rhombohedral GeSe was studied in DFT (r2SCAN), where its m_e* equals 0.22 m_0.

Within hybrid DFT (HSE06), Rb2Pb2O3 [R32, No. 155] is found to have a calculated electronic band gap of 2.37 eV.

BaPtH4 [I4/mcm, No. 140] was studied in r²SCAN+rVV10, where its density ρ equals 6.70 g/cc and its cohesion energy equals 3.48 eV per atom.

As measured, PbSnS2 (Pnma) has an optical gap of 1.05 eV. PbSnS2 [Pmc2_1, No. 26] was studied in hybrid DFT (HSE06), where its calculated electronic band gap equals 1.16 eV.

Within r²SCAN+rVV10, Tl2In2Te3 [R-3m, No. 166] (nonmagnetic calculation) is found to have a ΔH_f of -0.36 eV per atom.

Within DFT-PBE, LuRh3H4 [Pm-3m, No. 221] is found to have a density ρ of 11.14 g/cc, an energy above the lowest-energy combination of other phases of -18 meV per atom, a cohesion energy of 4.11 eV per atom and an electronic DOS g(E_F) of 0.37 per eV per atom.

Be2AlF7 [R-3, No. 148] was studied in r²SCAN+rVV10, where its ΔH_f equals -3.66 eV per atom.

Within DFT (r2SCAN), Rb4SrCd4O7 [C2/c] is found to have a ΔH_f of -1.45 eV per atom.